DFT results

formula	symmetry	method	volume [Å³ per atom]
Co2NiSn6	P-3m1	DFT-LDA	19